Calculated properties

Mg6Ga5N (R-3c) by SOGGA -> near-Fermi-level density of states (DOS, window half-width ≈ 0.4 eV) 0.279 states/eV per atom
(11-20) Hf2CSi surface (P63/mmc), 4.9-Å-thick slab by HSE06 (remark: doubtful: it includes the strain energy of another functional's geometry) -> surface energy γ 2.42 J m-2